compound, space group, functional, result
CaHfPt2As2, P63/mmc, r²SCAN, nearest neighbours (Pt–As) 2.49 Å; nearest neighbours (Hf–Pt) 2.82 Å; nearest neighbours (Ca–As) 3.04 Å
Na₃CeNp₂S₆, C2/m, r²SCAN, nearest neighbours (Np–S) 2.82 Å; nearest neighbours (Ce–S) 2.86 Å; nearest neighbours (Na–S) 2.94 Å
Sr₂AgAuAs₂, P-6m2, r2SCAN+rVV10, nearest neighbours (Ag–As) 2.59 Å; nearest neighbours (Au–As) 2.59 Å; nearest neighbours (Sr–Au) 3.33 Å
Ba2As2Se5, Cc, r2SCAN+rVV10, nearest neighbours (As–Se) 2.33 Å; nearest neighbours (Ba–Se) 3.31 Å
BaSrCu4Si2, P-6m2, r²SCAN, nearest neighbours (Cu–Si) 2.42 Å; nearest neighbours (Sr–Cu) 2.99 Å; nearest neighbours (Ba–Cu) 3.18 Å
V₂CrPtN, P4/mmm, r²SCAN, nearest neighbours (V–N) 1.96 Å; nearest neighbours (Cr–N) 1.98 Å; nearest neighbours (Cr–Pt) 2.78 Å
Ra2NpPuO6, Fm-3m, r²SCAN, nearest neighbours (Pu–O) 2.22 Å; nearest neighbours (Np–O) 2.23 Å; nearest neighbours (Ra–O) 3.15 Å
Y₈SiSe₃S₃, R-3m, r²SCAN, nearest neighbours (Y–S) 2.74 Å; nearest neighbours (Y–Si) 2.78 Å; nearest neighbours (Y–Se) 2.89 Å
Na₃Ni₅O₁₀, P-1, r2SCAN+U, nearest neighbours (Ni–O) 1.85 Å; nearest neighbours (Na–O) 2.32 Å
Cs₄Au₂HBr, P2/m, r2SCAN+rVV10, nearest neighbours (Cs–H) 3.34 Å; nearest neighbours (Cs–Au) 3.50 Å; nearest neighbours (Cs–Br) 3.52 Å
MgPdSn, F-43m, r²SCAN, nearest neighbours (Mg–Pd) 2.73 Å; nearest neighbours (Pd–Sn) 2.73 Å
TlPbSCl, P3m1, r2SCAN+rVV10, nearest neighbours (Pb–S) 2.83 Å; nearest neighbours (Pb–Cl) 3.16 Å; nearest neighbours (Tl–Cl) 3.20 Å
LaSc₂Ag, P4/mmm, r²SCAN, nearest neighbours (Sc–Ag) 2.97 Å; nearest neighbours (La–La) 3.49 Å
LaPd2Zn, Pnma, r²SCAN, nearest neighbours (Pd–Zn) 2.58 Å; nearest neighbours (La–Pd) 3.08 Å
NbP₄S₁₀Cl₅, P-1, r2SCAN+rVV10, nearest neighbours (P–S) 1.91 Å; nearest neighbours (Nb–Cl) 2.26 Å
Ag₂VCl₆, P2₁/c, r2SCAN+U+rVV10, nearest neighbours (V–Cl) 2.30 Å; nearest neighbours (Ag–Cl) 2.65 Å
NaCuTe₂Se₄, I-42m, r2SCAN+rVV10, nearest neighbours (Cu–Se) 2.40 Å; nearest neighbours (Te–Se) 2.73 Å; nearest neighbours (Na–Se) 3.07 Å
Ti₃Cr₂Si₃, P6₃/mcm, r²SCAN, nearest neighbours (Cr–Cr) 2.41 Å; nearest neighbours (Cr–Si) 2.51 Å; nearest neighbours (Ti–Si) 2.55 Å
FrTbTe2, R-3m, r2SCAN+rVV10, nearest neighbours (Tb–Te) 3.11 Å; nearest neighbours (Fr–Te) 3.84 Å
Pd₃Ag₂As₂, C2/m, r²SCAN, nearest neighbours (Pd–As) 2.52 Å; nearest neighbours (Pd–Ag) 2.83 Å
LaYCuAg, F-43m, r²SCAN, nearest neighbours (La–Ag) 3.16 Å; nearest neighbours (La–Cu) 3.16 Å; nearest neighbours (Y–Cu) 3.16 Å
LaYSc₄, Cmcm, r²SCAN, nearest neighbours (Sc–Sc) 3.13 Å; nearest neighbours (La–Y) 3.29 Å
CoIn₂TeO₈, Cmmm, r2SCAN+U, nearest neighbours (Co–O) 1.80 Å; nearest neighbours (Te–O) 1.90 Å; nearest neighbours (In–O) 2.10 Å
LaCuBr₄, C2/c, r2SCAN+rVV10, nearest neighbours (Cu–Br) 2.41 Å; nearest neighbours (La–Br) 2.96 Å